Calculated properties

ωB97M-V/C-PCM//B3LYP-D4 predicts that the splitting of Si(GeH3)2(OH)-GeH3 (model cluster for SiGe) at its Si–Ge bond by the HF2⁻ anion together with the NH4⁺ cation in aqueous medium (with 3 extra water molecules treated explicitly, 1 mol L⁻¹ preassembled etchant, via an associative pathway) (remark: this method missed its lab check; ωB97M-V's barriers for Ge and SiGe are far above those from measured etch rates) has a largest free energy barrier at 25 °C measured from the reactants or any preceding minimum of 65.2 kJ/mol and a log10(k_Eyring/s⁻¹) per bond at 25 °C with 1 mol/L pre-associated etchant of 1.4.
LC-ωPBE-D3(BJ)/SMD//B3LYP-D4 predicts that the Si–N bond-breaking reaction between H3PO4 and SiF3-N(SiH3)2 (silicon nitride in the cluster approximation) under aqueous conditions (without additional explicit water molecules, etchant 1 mol L⁻¹, associative route) (remark: this method missed its lab check; ωB97M-V's Si-N barriers are far below those from measured etch rates) has a largest free energy barrier at 25 °C measured from the reactants or any preceding minimum of 35.0 kJ/mol and a decadic logarithm of the Eyring–Polanyi rate per bond in s⁻¹ at 25 °C with etchant at 1 mol dm⁻³ of 6.7.
ωB97M-V/SMD//B3LYP-D4 predicts that the aqueous oxidation of the Si-Si bond of SiH(OSiH3)2-SiH3 (a cluster model of silicon's native oxide) by H2SO5 (3 extra explicit H2O, preassociated etchant at 1 mol/L, concerted oxidation) (remark: this method missed its lab check) has a largest free energy barrier at 25 °C measured from the reactants or any preceding minimum of 96.5 kJ/mol and a log10(k_Eyring/s⁻¹) per bond at 25 °C with 1 mol/L pre-associated etchant of -4.1.
PBE0-D3(BJ)/SMD//B3LYP-D4 predicts that the aqueous cleavage of the Si-Si bond of Si(SiH3)F2-SiH3 (a cluster model of silicon) by F⁻ (2 further explicit waters, etchant at 1 mol/L, an alternative to the lowest path found, associative path) (remark: this method missed its lab check; rough, as a constrained structure stands in for a saddle) has a largest free energy barrier at 25 °C measured from the reactants or any preceding minimum of 65.1 kJ/mol.
LC-ωPBE-D3(BJ)/SMD//B3LYP-D4 gives the aqueous cleavage of the Si-N bond of Si(NH2)2F-N(SiH3)2 (a cluster model of silicon nitride) by HO2⁻ (keeping its O-O bond) (3 further explicit waters, etchant at 1 mol/L, associative path) (remark: this method missed its lab check; probably overstates the barrier, as another protonated group would leave first; ωB97M-V's Si-N barriers are far below those from measured etch rates) a largest free energy barrier at 25 °C measured from the reactants or any preceding minimum of 79.2 kJ/mol and a decadic logarithm of the Eyring–Polanyi rate per bond in s⁻¹ at 25 °C with etchant at 1 mol dm⁻³ of -1.1.
PBE0-D3(BJ)/SMD//B3LYP-D4 gives the oxidation of the Ge–Ge bond in the germanium cluster model GeH2(GeH3)–GeH3 by HO2⁻ in aqueous solution (etchant 1 mol/L, concerted oxidation, no added explicit water molecules) (remark: this method missed its lab check; with so few waters the barrier may be far off; ωB97M-V's barriers for Ge and SiGe are far above those from measured etch rates) a largest free energy barrier at 25 °C measured from the reactants or any preceding minimum of 73.4 kJ/mol and a decadic logarithm of the Eyring–Polanyi rate per bond in s⁻¹ at 25 °C with etchant at 1 mol dm⁻³ of -0.1.
ωB97M-V/C-PCM//B3LYP-D4 predicts that the rupture of the Ge–O linkage of GeF3–OSi(OH)3 (a molecular model of germanium silicate) on reaction with H3PO4 in water (3 additional explicit H₂O, etchant at 1 mol L⁻¹, associative reaction path) (remark: this method missed its lab check) has a largest free energy barrier at 25 °C measured from the reactants or any preceding minimum of 65.7 kJ/mol and a decadic logarithm of the Eyring–Polanyi rate per bond in s⁻¹ at 25 °C with etchant at 1 mol dm⁻³ of 1.3.
PBE0-D3(BJ)/SMD//B3LYP-D4 gives the aqueous cleavage of the Zn-Se bond of Zn(OH)(H2O)2-SeH (a cluster model of ZnSe) by water (3 further explicit waters, in pure water, hydrolysis) (remark: this method missed its lab check; the metal has fewer neighbors than in many solids, so may react far more easily than its film; the metal may hold too few waters; ωB97M-V's barriers on metals are below measured ones) a largest free energy barrier at 25 °C measured from the reactants or any preceding minimum of 57.4 kJ/mol and a log10 k (Eyring, per bond, k in s⁻¹, 25 °C, pure water) of 2.7.
ωB97M-V/C-PCM//B3LYP-D4 predicts that the aqueous cleavage of the Si-N bond of SiF3-N(CH3)2 (a cluster model of SiCN) by OH⁻ (3 further explicit waters, etchant at 1 mol/L, associative path) (remark: this method missed its lab check; ωB97M-V's Si-N barriers are far below those from measured etch rates) has a largest free energy barrier at 25 °C measured from the reactants or any preceding minimum of 46.7 kJ/mol and a decadic logarithm of the Eyring–Polanyi rate per bond in s⁻¹ at 25 °C with etchant at 1 mol dm⁻³ of 4.6.
ωB97M-V/SMD//B3LYP-D4 predicts that the aqueous AlCl2(H2O)-SbH2 + H3PO4 reaction (Al–Sb cleavage, AlSb cluster model) (1 M etchant, 3 more waters treated explicitly, bond from the metal to the incoming group forms first) (remark: this method missed its lab check; the metal has fewer neighbors than in many solids, so may react far more easily than its film; the metal may hold too few waters; ωB97M-V's barriers on metals are below measured ones) has a largest free energy barrier at 25 °C measured from the reactants or any preceding minimum of 33.2 kJ/mol and a decadic logarithm of the Eyring–Polanyi rate per bond in s⁻¹ at 25 °C with etchant at 1 mol dm⁻³ of 7.0.
ωB97M-V/C-PCM//B3LYP-D4 gives the HF-mediated oxidation of the Si-Si linkage of cluster SiH(OH)2-SiH3 (silicon model) by peracetic acid in H2O (3 explicit H2O added, c(etchant) = 1 mol/L, etchant parts already associated, alternative path other than the lowest, multistep oxidation) (remark: this method missed its lab check) a largest free energy barrier at 25 °C measured from the reactants or any preceding minimum of 76.8 kJ/mol.
DLPNO-CCSD(T)/CBS//B3LYP-D4 plus ωB97M-V/SMD solvation gives Si-C bond oxidation of Si(OH)F2-CH2SiH3 (cluster model for SiC or SiCO) by aqueous HO2⁻ (3 more waters included explicitly, 1 mol dm⁻³ etchant, oxidation proceeds stepwise) (remark: this method missed its lab check; B3LYP-D4 and ωB97M-V disagree, so the saddle may be misplaced) a largest free energy barrier at 25 °C measured from the reactants or any preceding on- or off-pathway minimum of 95.3 kJ/mol and a decadic logarithm of the Eyring–Polanyi rate per bond in s⁻¹ at 25 °C with etchant at 1 mol dm⁻³ of -3.9.
PBE0-D3(BJ)/SMD//B3LYP-D4 gives the wet-etch step cleaving the Si-H bond of SiH2(CH3)-H (cluster model of H-rich SiC or SiCO) with HF2⁻ in water (3 additional explicit H₂O, etchant at 1 mol L⁻¹, associative reaction path) (remark: this method missed its lab check) a largest free energy barrier at 25 °C measured from the reactants or any preceding minimum of 83.7 kJ/mol and a decadic logarithm of the Eyring–Polanyi rate per bond in s⁻¹ at 25 °C with etchant at 1 mol dm⁻³ of -1.9.
ωB97M-V/SMD//B3LYP-D4 gives the aqueous cleavage of the Si-O bond of SiH(OSiH3)2-OSiH3 (a cluster model of hydrogen silsesquioxane) by HF2⁻ (3 further explicit waters, etchant at 1 mol/L, associative path) (remark: this method missed its lab check) a largest free energy barrier at 25 °C measured from the reactants or any preceding minimum of 51.6 kJ/mol, a decadic logarithm of the Eyring–Polanyi rate per bond in s⁻¹ at 25 °C with etchant at 1 mol dm⁻³ of 3.8 and a base-10 logarithm of the second-order rate constant per bond in L/(mol·s) from the Eyring equation at 25 °C and infinite dilution of 3.8.
LC-ωPBE-D3(BJ)/SMD//B3LYP-D4 predicts that the aqueous oxidation of the SiF-Si back bond at a corner site of an H-capped Si10 cluster modelling silicon (111), by H2O2 with HCl (3 extra explicit H2O, preassociated etchant at 1 mol/L, multistep oxidation) (remark: this method missed its lab check) has a largest free energy barrier at 25 °C measured from the reactants or any preceding minimum of 117.5 kJ/mol and a log10(k_Eyring/s⁻¹) per bond at 25 °C with 1 mol/L pre-associated etchant of -7.8.
LC-ωPBE-D3(BJ)/SMD//B3LYP-D4 predicts that the reaction of F⁻ and NH4⁺ with GeH(GeH3)2-GeH3 in water breaking the Ge-Ge bond (cluster model of Ge) (3 additional explicit water molecules, 1 M preassociated etchant, direct pathway without adduct formation) (remark: this method missed its lab check; ωB97M-V's barriers for Ge and SiGe are far above those from measured etch rates) has a largest free energy barrier at 25 °C measured from the reactants or any preceding minimum of 170.7 kJ/mol and a log10(k_Eyring/s⁻¹) per bond at 25 °C with 1 mol/L pre-associated etchant of -17.1.
DLPNO-CCSD(T)/CBS//B3LYP-D4 plus ωB97M-V/SMD solvation gives Si–Si bond cleavage in the silicon cluster model SiH3-SiH3 by HF2⁻ in aqueous solution (without additional explicit water molecules, etchant 1 mol L⁻¹, associative route) (remark: this method missed its lab check; B3LYP-D4 and ωB97M-V disagree, so the saddle may be misplaced; with so few waters the barrier may be far off) a largest free energy barrier at 25 °C measured from the reactants or any preceding minimum of 75.1 kJ/mol and a decadic logarithm of the Eyring–Polanyi rate per bond in s⁻¹ at 25 °C with etchant at 1 mol dm⁻³ of -0.4.
PBE0-D3(BJ)/SMD//B3LYP-D4 predicts that the aqueous oxidation of the Si-Ge bond of SiH(OH)2-GeH3 (a cluster model of SiGe) by H2O2 with HCl (3 further explicit waters, etchant at 1 mol/L, its parts already together, multistep oxidation) (remark: this method missed its lab check; ωB97M-V's barriers for Ge and SiGe are far above those from measured etch rates) has a largest free energy barrier at 25 °C measured from the reactants or any preceding minimum of 71.7 kJ/mol and a log10(k_Eyring/s⁻¹) per bond at 25 °C with 1 mol/L pre-associated etchant of 0.2.
ωB97M-V/C-PCM//B3LYP-D4 predicts that the aqueous InCl2(H2O)-AsH2 + HF reaction (In–As cleavage, InAs cluster model) (3 addl. explicit H2O, 1 M etchant, alt. path (not lowest found), ligand association at the metal first) (remark: this method missed its lab check; the vibrations don't confirm a saddle; the metal has fewer neighbors than in many solids, so may react far more easily than its film; the metal may hold too few waters; ωB97M-V's barriers on metals are below measured ones) has a largest free energy barrier at 25 °C measured from the reactants or any preceding minimum of 86.4 kJ/mol.
PBE0-D3(BJ)/SMD//B3LYP-D4 predicts that the aqueous cleavage of the Si-As bond of SiH2(OH)-AsH2 (a cluster model of arsenic-doped silicon) by NH2O⁻ (3 further explicit waters, etchant at 1 mol/L, associative path) (remark: this method missed its lab check) has a largest free energy barrier at 25 °C measured from the reactants or any preceding minimum of 36.4 kJ/mol and a decadic logarithm of the Eyring–Polanyi rate per bond in s⁻¹ at 25 °C with etchant at 1 mol dm⁻³ of 6.4.
r2SCAN-D4/SMD//B3LYP-D4 gives the aqueous Al(OH)2(H2O)-NHAl(OH)2(H2O) + HCl reaction (Al–N cleavage, AlN cluster model) (3 additional explicit water molecules, 1 M preassociated etchant, direct pathway without adduct formation) (remark: this method missed its lab check; the metal has fewer neighbors than in many solids, so may react far more easily than its film; the metal may hold too few waters; ωB97M-V's barriers on metals are below measured ones; forms with a further bridge, which can be much lower, were left out) a largest free energy barrier at 25 °C measured from the reactants or any preceding minimum of 58.6 kJ/mol and a log10(k_Eyring/s⁻¹) per bond at 25 °C with 1 mol/L pre-associated etchant of 2.5.
PBE0-D3(BJ)/SMD//B3LYP-D4 gives H2O2/HCl-mediated oxidation of the Ge-Ge bond of Ge(GeH3)3-GeH3 (cluster model for Ge) in water (3 extra explicit H2O, preassociated etchant at 1 mol/L, concerted oxidation) (remark: this method missed its lab check; ωB97M-V's barriers for Ge and SiGe are far above those from measured etch rates) a largest free energy barrier at 25 °C measured from the reactants or any preceding minimum of 128.6 kJ/mol and a log10(k_Eyring/s⁻¹) per bond at 25 °C with 1 mol/L pre-associated etchant of -9.7.
ωB97M-V/C-PCM//B3LYP-D4 predicts that Si-Si bond cleavage in SiH2(SiH3)-SiH3 (a cluster model of silicon) by HF in aqueous solution (4 extra explicit H2O, [etchant] = 1 M, associative alternative to the lowest pathway found) (remark: this method missed its lab check) has a largest free energy barrier at 25 °C measured from the reactants or any preceding minimum of 116.1 kJ/mol.
PBE0-D3(BJ)/SMD//B3LYP-D4 gives the aqueous cleavage of the Si-C bond of Si(OH)3-CH2F (a cluster model of a low-k film, as made or after a plasma) by OH⁻ (3 additional explicit H₂O, etchant at 1 mol L⁻¹, associative reaction path) (remark: this method missed its lab check) a largest free energy barrier at 25 °C measured from the reactants or any preceding minimum of 111.2 kJ/mol and a decadic logarithm of the Eyring–Polanyi rate per bond in s⁻¹ at 25 °C with etchant at 1 mol dm⁻³ of -6.7.